DFT results

Q: What does r2SCAN molecular dynamics give for the Al primary knock-on atom (PKA) in aluminium oxide (Al$_2$O$_3$) (corundum structure, bonded to 6 O, 190-atom cell at 0 K, kicked about 3° off the line of one of its bonds, away from that neighbour, 14° from pointing at a bonded neighbour, 61° from the c axis, on a line that passes 0.5 Å from the O atom 1.9 Å ahead, one trajectory after a recoil of 29.7 eV)?
A: The residual Al vacancy count is 0.00, the residual O vacancy count is 1, the number of displaced atoms remaining (interstitial, off-site or antisite) is 2, the number of same-species replacements is 1 and the final displacement of the primary knock-on atom is 0.0 Å.